First-principles data

Calculations on NaMgBi (space group F-43m) with PBEsol yield a longitudinal sound velocity v_l (polycrystalline) of 3.303 km/s, a polycrystalline shear wave velocity of 1.893 km/s and a Θ_D (elastic) of 202.9 K.
With r2SCAN, we obtain for CdSn3Se4 (space group Pm-3m) a longitudinal sound velocity v_l (polycrystalline) of 3.899 km/s, a polycrystalline shear wave velocity of 2.154 km/s and a Θ_D (elastic) of 240.7 K.
Calculations on Ni6InSb (space group P-6m2) with HSE06 yield a longitudinal sound velocity v_l (polycrystalline) of 5.263 km/s, a polycrystalline shear wave velocity of 2.650 km/s and a Θ_D (elastic) of 381.5 K.
Calculations on Sr5Te3SSe (space group Cm) with r2SCAN yield a longitudinal sound velocity v_l (polycrystalline) of 4.014 km/s, a polycrystalline shear wave velocity of 2.373 km/s and a Θ_D (elastic) of 241.2 K.
With PBEsol, we obtain for NbMoSi (space group Fmmm) a longitudinal sound velocity v_l (polycrystalline) of 6.870 km/s, a polycrystalline shear wave velocity of 3.736 km/s and a Θ_D (elastic) of 502.6 K.
Calculations on Co3PdN (space group Pm-3m) with PET-OMat-S (machine-learned potential) yield a longitudinal sound velocity v_l (polycrystalline) of 5.930 km/s, a polycrystalline shear wave velocity of 3.120 km/s and a Θ_D (elastic) of 467.7 K.
Calculations on ordered TiPtSi0.75Ge0.25 (space group P-43m) with PBEsol yield a longitudinal sound velocity v_l (polycrystalline) of 5.410 km/s, a polycrystalline shear wave velocity of 2.771 km/s and a Θ_D (elastic) of 361.1 K.
With r2SCAN, we obtain for BaYAgSTeSe (space group Cmc21) a longitudinal sound velocity v_l (polycrystalline) of 3.807 km/s, a polycrystalline shear wave velocity of 2.174 km/s and a Θ_D (elastic) of 237.2 K.
Calculations on Hf5GeN8 (space group R-3m) with PBEsol yield a longitudinal sound velocity v_l (polycrystalline) of 5.654 km/s, a polycrystalline shear wave velocity of 2.828 km/s and a Θ_D (elastic) of 405.6 K.
Calculations on Ti6RhNi (space group Pm-3) with MACE-MPA-0 (machine-learned potential) yield a longitudinal sound velocity v_l (polycrystalline) of 5.314 km/s, a polycrystalline shear wave velocity of 2.207 km/s and a Θ_D (elastic) of 299.8 K.
With PBEsol, we obtain for ordered BaSr0.5Ca3.5Mg (space group I4mm) a longitudinal sound velocity v_l (polycrystalline) of 3.447 km/s, a polycrystalline shear wave velocity of 1.900 km/s and a Θ_D (elastic) of 182.7 K.
With PBEsol, we obtain for NbVW (space group Imma) a longitudinal sound velocity v_l (polycrystalline) of 5.551 km/s, a polycrystalline shear wave velocity of 2.789 km/s and a Θ_D (elastic) of 370.1 K.
Calculations on tolovkite (IrSbS) (space group P213) with PET-OMAD-S (machine-learned potential) yield a longitudinal sound velocity v_l (polycrystalline) of 5.019 km/s, a polycrystalline shear wave velocity of 2.876 km/s and a Θ_D (elastic) of 361.4 K.
With PBEsol, we obtain for ordered Zr0.5Ti0.5Ta5 (space group C2/m) a longitudinal sound velocity v_l (polycrystalline) of 4.138 km/s, a polycrystalline shear wave velocity of 1.930 km/s and a Θ_D (elastic) of 247.5 K.
With PET-OMat-S (machine-learned potential), we obtain for NiZnTe (space group F-43m) a longitudinal sound velocity v_l (polycrystalline) of 3.949 km/s, a polycrystalline shear wave velocity of 1.707 km/s and a Θ_D (elastic) of 218.7 K.
Calculations on ordered Sr1.5Ca0.5Bi3 (space group C2) with r2SCAN yield a longitudinal sound velocity v_l (polycrystalline) of 2.867 km/s, a polycrystalline shear wave velocity of 1.514 km/s and a Θ_D (elastic) of 154.2 K.